HSE06 gives a Ga vacancy (V_Ga) near the interface of an a-SiO₂ film on a-InGaZnO₄ (2.6 Å into the amorphous InGaZnO4 from interface 1) (remark: one site in one model; the defect moves or rebonds away from this site; includes a wider rearrangement of the stack; this method missed its lab check) a transition level above valence band of amorphous InGaZnO4 (+2/-1) of 1.15 eV. TASK gives Al-on-Ga substitutional defect near the amorphous Al₂O₃/amorphous InGaZnO₄ heterointerface (0.3 Å into the amorphous InGaZnO4 from interface 2, at a site bonded to 5 O) (remark: one site in one model; a metastable level in HSE06; the glass itself may hold the carrier; the same calculation in HSE06 missed its lab check) a transition level above valence band of amorphous InGaZnO4 (+1/0) of 0.29 eV.